First-principles data

Within r2SCAN+rVV10, Re_4/α-Al₂O₃(0001) (clean surface) (lowest-energy structure lying parallel to the surface) (remark: the flat form isn't level) is found to have a shortest Re-Re distance in the cluster of 2.23 Å, a nearest-neighbor distance to a surface O atom of 2.14 Å, a total Bader charge of the cluster of 0.01 e, a total Hirshfeld spin moment of the cluster of 1.4 μ_B and a cluster–substrate binding energy excluding the relaxation of the detached cluster (positive = bound) of 6.91 eV.